DFT results

Compound & Space group & Functional & Remark & Result \\
\hline
LiPbAuS₂ & P2/c & r2SCAN shifted to the HSE06 gap & - & refractive index at 589 nm at 26° to the c axis 2.99; n(589 nm) at 13° from the a axis 3.18; refractive index at 589 nm for light polarized along b 3.25 \\
Na₄SnTe₄ & P2₁2₁2₁ & r2SCAN+rVV10 shifted to the HSE06 gap & - & refractive index along the a axis at 589 nm 2.93; refractive index at 589 nm for light polarized along b 3.00; refractive index at 589 nm for light polarized along c 2.95 \\
zinc tellurite (ZnTeO₃) & Pnma & r2SCAN shifted to the HSE06 gap & - & refractive index along the a axis at 589 nm 2.02; refractive index at 589 nm for light polarized along b 2.11; refractive index at 589 nm for light polarized along c 2.03 \\
Ca₂HfVO₆ & C2/m & r2SCAN+U shifted to the HSE06 gap & - & 589 nm refractive index along an indicatrix axis inclined at 16° to b 2.12; refractive index at 589 nm at 23° to the c axis 2.13; n(589 nm) at 53° from the a axis 2.23 \\
zinc bichromate (ZnCr₂O₇) & P2₁ & r2SCAN shifted to the HSE06 gap & - & n(589 nm) at 38° from the a axis 2.09; refractive index at 589 nm for light polarized along b 2.10; refractive index at 589 nm at 26° to the c axis 2.11 \\
C7H7BrN2O & P21 & r2SCAN+rVV10 shifted to the HSE06 gap & - & refractive index along the a axis at 589 nm 1.77; refractive index at 589 nm for light polarized along b 1.81; refractive index at 589 nm normal to the ab plane 1.93 \\
BaGa2ZrCl8 & P2/m & r2SCAN+rVV10 shifted to the HSE06 gap & - & refractive index at 589 nm at 27° to the c axis 1.93; refractive index at 589 nm for light polarized along b 2.06; n(589 nm) at 47° from the a axis 2.20 \\
YInTe₂ & P2/m & r2SCAN+rVV10 shifted to the HSE06 gap & - & refractive index at 589 nm for light polarized along b 3.56; refractive index at 589 nm normal to the ab plane 4.13; refractive index along the a axis at 589 nm 4.57 \\
C8H7N3S2 & P212121 & r2SCAN+rVV10 shifted to the HSE06 gap & - & refractive index along the a axis at 589 nm 2.08; refractive index at 589 nm for light polarized along b 2.65; refractive index at 589 nm for light polarized along c 2.17 \\
ytterbium(II) borohydride (Yb(BH₄)₂) & P4₂/m & r2SCAN shifted to the HSE06 gap + SOC & - & refractive index at 589 nm (E ⊥ c) 1.90; refractive index at 589 nm for light polarized along c 1.95 \\
AuCrS₂ & R3̄m & r2SCAN shifted to the HSE06 gap & - & refractive index at 589 nm (E ⊥ c) 3.18; refractive index at 589 nm for light polarized along c 3.39 \\
Tl₂Cu₃FeTe₄ & C222 & r2SCAN+rVV10 shifted to the HSE06 gap & - & refractive index along the a axis at 589 nm 3.05; refractive index at 589 nm for light polarized along b 3.53; refractive index at 589 nm for light polarized along c 2.75 \\
RbPt(SO₄)₂ & P1̄ & r2SCAN shifted to the HSE06 gap & - & n(589 nm) at 27° from the a axis 2.53; 589 nm refractive index along an indicatrix axis inclined at 28° to b 1.89; refractive index at 589 nm at 13° to the c axis 2.47 \\
CaHoCuSe₂S & Cmcm & r2SCAN shifted to the HSE06 gap & - & refractive index along the a axis at 589 nm 2.84; refractive index at 589 nm for light polarized along b 2.80; refractive index at 589 nm for light polarized along c 2.79 \\
Al₅P₃S₃ & Pmm2 & r2SCAN shifted to the HSE06 gap & - & refractive index along the a axis at 589 nm 2.52; refractive index at 589 nm for light polarized along b 2.52; refractive index at 589 nm for light polarized along c 2.53 \\
Bi2NiTcO6 & P21/c & r2SCAN+U shifted to the HSE06 gap & - & refractive index at 589 nm at 14° to the c axis 2.70; refractive index at 589 nm for light polarized along b 2.71; n(589 nm) at 21° from the a axis 2.74 \\
C₂₀H₂₈CoN₄O₁₂ & P1̄ & r2SCAN+rVV10 shifted to the HSE06 gap & - & refractive index at 589 nm at 13° to the c axis 1.48; n(589 nm) at 32° from the a axis 1.78; 589 nm refractive index along an indicatrix axis inclined at 20° to b 1.84 \\
RbZnMnCl₅ & C2/c & r2SCAN+U+rVV10 shifted to the HSE06 gap & - & n(589 nm) at 5° from the a axis 1.73; refractive index at 589 nm for light polarized along b 1.74; refractive index at 589 nm nearly normal to the ab plane 1.76 \\
Ba₂YScTe₅ & Cmc2₁ & r2SCAN+rVV10 shifted to the HSE06 gap & - & refractive index along the a axis at 589 nm 3.19; refractive index at 589 nm for light polarized along b 3.32; refractive index at 589 nm for light polarized along c 3.14 \\
Sr₃Lu₄O₉ & R3 & r2SCAN shifted to the HSE06 gap & - & refractive index at 589 nm (E ⊥ c) 1.91; refractive index at 589 nm for light polarized along c 1.93 \\
LaPaN₂Te & I4mm & r2SCAN shifted to the HSE06 gap & - & refractive index at 589 nm (E ⊥ c) 3.68; refractive index at 589 nm for light polarized along c 3.23 \\
C11H17NO2 & P21 & r2SCAN+rVV10 shifted to the HSE06 gap & - & n(589 nm) at 20° from the a axis 1.62; refractive index at 589 nm for light polarized along b 1.70; refractive index at 589 nm at 25° to the c axis 1.78 \\
CoMn₂V₃(PO₄)₆ & P1 & r2SCAN+U shifted to the HSE06 gap & - & 589 nm refractive index along an indicatrix axis inclined at 44° to b 2.02; n(589 nm) at 48° from the a axis 2.08; refractive index at 589 nm at 11° to the c axis 2.24 \\
NaGaMo₂O₈ & C2/c & r2SCAN shifted to the HSE06 gap & - & refractive index n at 589 nm for polarisation normal to (100) 1.95; refractive index at 589 nm for light polarized along b 1.96; refractive index at 589 nm for light polarized along c 1.98 \\
Li₂Pb₃Se₄ & C2/m & r2SCAN shifted to the HSE06 gap + SOC & - & refractive index at 589 nm at 3° to the c axis 3.93; refractive index at 589 nm for light polarized along b 4.54; refractive index at 589 nm nearly normal to the bc plane 4.51 \\
K₃TaO₄ & Fmm2 & r2SCAN shifted to the HSE06 gap & - & refractive index along the a axis at 589 nm 1.69; refractive index at 589 nm for light polarized along b 1.71; refractive index at 589 nm for light polarized along c 1.69 \\
Y₆CmO₁₂ & R3̄ & r2SCAN shifted to the HSE06 gap & - & refractive index at 589 nm (E ⊥ c) 2.51; refractive index at 589 nm for light polarized along c 2.45 \\
Rb2SrPb2S4 & C2/m & r2SCAN+rVV10 shifted to the HSE06 gap & - & n(589 nm) at 14° from the a axis 2.46; refractive index at 589 nm at 42° to the c axis 2.69; refractive index at 589 nm for light polarized along b 2.77 \\
CaFeSnF₆ & P4₂nm & r2SCAN+U shifted to the HSE06 gap & - & refractive index at 589 nm (E ⊥ c) 1.66; refractive index at 589 nm for light polarized along c 1.67 \\
MnSbSe₂Cl & C2/m & r2SCAN+rVV10 shifted to the HSE06 gap & - & refractive index at 589 nm at 27° to the c axis 2.93; n(589 nm) at 25° from the a axis 3.74; refractive index at 589 nm for light polarized along b 3.78 \\
Li2AgNpO6 & C2/m & r2SCAN shifted to the HSE06 gap & Its Ag is formally divalent, but has no moment here. Opposed spins weren't tried, and may lie lower and have a far wider gap, so this state and its values may be false & n(589 nm) at 34° from the a axis 2.31; refractive index at 589 nm for light polarized along b 2.90; refractive index at 589 nm at 10° to the c axis 2.98 \\
La₃FeGaS₇ & P6₃ & r2SCAN shifted to the HSE06 gap & - & refractive index at 589 nm (E ⊥ c) 2.46; refractive index at 589 nm for light polarized along c 2.47 \\